{"compound": "amorphous InGaZnO_x (In/Ga/Zn molar ratio 3/2/1)", "system": "O atom (bonded to 2 In and 2 Zn; 2.52 Å from the defect) at an O vacancy holding one H (charge -1; as H on metal; the missing O was bonded to 1 In, 1 Ga and 2 Zn; nearest metals Ga at 1.8 Å, Zn at 2.1 Å, In at 2.4 Å, Zn at 2.7 Å and Ga at 3.2 Å)", "method": "HSE06 on r²SCAN geometries", "remark": "such values missed their lab check; a learned potential made the glass; it may ionize in a larger cell; metals trap two of the electrons, and in HSE06 such forms are almost never as stable as charge +1", "quadrupole coupling C_Q of ¹⁷O [MHz]": 1.84}
{"compound": "substitutional Al on the Si sublattice at the Σ3 (112)[1-10] symmetric tilt boundary in fluorite CoSi2", "system": "solute coverage 2.89 atoms/nm²", "method": "PBEsol + Landauer transport", "remark": "the same calculation in r2SCAN missed its lab check on pure metals' clean boundaries; may not be converged", "specific resistance added to the clean boundary's [fΩ m²]": 0.15, "specific resistance [fΩ m²]": 1.75, "mean electron reflection probability [%]": 58.9, "Landauer conductance per area [×10¹⁵ S/m²]": 0.3364}
{"compound": "amorphous-phase ZrF4", "system": "reaction Zr* + F* + SiH4(g) → ZrH* + SiH3F(g) at a top Zr atom (originally bonded to 6 F), 1.39 nm² supercell", "method": "HSE06-D3(BJ)//r²SCAN+rVV10", "remark": "not checked against measurements; one site of one small amorphous model", "reaction energy of the ligand's uptake [eV]": 0.77}
{"compound": "initially bare monoclinic HfO2(-111), then modified (O replaced by 2 Cl: 0.8 per nm²)", "system": "recoil ejection of HfCl from the surface, kick along the outward normal to the group HfCl as a whole with ligands that it shared with its neighbours, which has 6 Hf-O and 1 Cl-Hf bonds to the surface and whose Hf lies 2.45 Å below the highest atom, 1.31 nm² cell at 0 K", "method": "r2SCAN meta-GGA", "remark": "not checked against measurements", "frozen-atom removal energy (to take neutral HfCl far away with every atom frozen) [eV]": 21.70}